Au4Mo in No. 139; HSE06; formation energy per atom: 0.16 eV per atom